{"formula": "the reaction Mo(C6H6)* → Mo* + C6H6* on Mo(110) precovered with 10.7 O per nm²", "case": "1.12 nm² cell", "xc": "rev-vdW-DF2", "remark": "this method missed its lab check on clean surfaces' barriers; the layer rearranges into a higher form than its reference, and a lower one may exist; the layer has a lower arrangement that the search missed; only an estimate, as no saddle converged", "reverse reaction barrier with respect to separately adsorbed products [eV]": 1.36}
{"formula": "elementary step *H2 → 2 *H on Rh(111) in the presence of 2.5 adsorbed EtCp per nm²", "case": "1.57 nm² cell", "xc": "rev-vdW-DF2", "remark": "this method missed its lab check on clean surfaces' barriers", "reverse reaction barrier with respect to separately adsorbed products [eV]": 0.78, "E_TS relative to the gas-phase reactant [eV]": -0.04}
{"formula": "surface reaction CH3CH2OH(ads) → CH3CH2O(ads) + H(ads) on Cp-covered Ru(0001) (1.9 Cp nm⁻²)", "case": "1.59 nm² cell", "xc": "RPBE//rev-vdW-DF2", "reverse reaction barrier with respect to separately adsorbed products [eV]": 1.09}